Computed values

Formula; Case; Functional; Remark; Result
amorphous SiO2 (4.1 OH/nm²); "etch step (*O)2SiF2 + HF(g) → (*O)SiF3 + *OH (HF breaking the Si-O back bond, with a neighbouring group of the surface as the proton's relay; once the site has reacted with 1 HF), starting geometry around one Si atom: Si-F bonds of 1.57 and 1.57 Å, Si-O bonds of 1.61 and 1.61 Å, in a cell of 1.45 nm²"; r²SCAN+rVV10; "one patch of a glass that a learned potential made; one site of one small amorphous model; the surface is metastable, as it has a lower form"; "silicon-fluorine distance in the transition-state geometry, for the bond that forms 1.70 Å; O-H distance at the transition state (a bond that the reaction forms, shorter of two) 0.97 Å; O-H distance at the transition state (a bond that the reaction forms, longer of two) 1.94 Å; fluorine-hydrogen distance in the transition-state geometry, for the bond that breaks 2.15 Å; oxygen-hydrogen distance in the transition-state geometry, for the bond that breaks 2.14 Å; silicon-oxygen distance in the transition-state geometry, for the bond that breaks 1.71 Å"
Si(100)-(2×1) slab fully F-capped at the dimers, one F per dimer atom; "etch step (*Ge)2SiF2 + F(g) → (*Ge)SiF3 + *Ge• (F• breaking the Si-Ge back bond, from the Si side; once the site has reacted with 1 F2; Ge in place of three of the site's Si neighbours), lateral cell area of 1.18 nm²"; r²SCAN+rVV10; "its electronic state is in doubt; the saddle covers only a later part of the step"; "silicon-fluorine distance in the transition-state geometry, for the bond that forms 1.65 Å; silicon-germanium distance in the transition-state geometry, for the bond that breaks 2.54 Å; lower bound on the imaginary frequency of the transition state 79 1/cm"